According to HSE06 ΔSCF on r2SCAN+rVV10 geometries, a Cl atom (bonded to Ta; Cl-Ta 2.33 Å) of intact adsorbed TaCl5 on HfO2(-111) (monoclinic, hydroxylated, 2.3 terminal OH nm⁻² + 2.3 bridging OH nm⁻²) (coverage 0.76 per nm²) (remark: not checked against measurements; a bond of the surface opens) has a core-level Cl 2p3/2 binding-energy shift relative to Cl bonded to Ta in gaseous TaCl5, a mean over 5 such atoms of -2.31 eV.